{"formula": "Sn₂OF₅", "sg": "C2/m", "case": "Cl_O center, 1 out of 4", "xc": "SOGGA", "remark": "doubtful: it includes the strain energy of another functional's geometry", "substitution energy [eV]": 3.25}
{"formula": "AgAl7", "sg": "Fm-3m", "case": "Cd substituting for Ag, 1 in 4", "xc": "GGA-PBEsol", "substitution energy [eV]": 0.44}
{"formula": "WTa₂HfSi₂", "sg": "Fmm2", "case": "Ge_Si center, 1 out of 12", "xc": "rMS-RPBEl", "remark": "doubtful: it includes the strain energy of another functional's geometry", "substitution energy [eV]": 0.60}
{"formula": "Al₆Ge₅", "sg": "R3̄c", "case": "Sn_Al center, 1 out of 24", "xc": "r2SCAN+rVV10", "substitution energy [eV]": 1.02}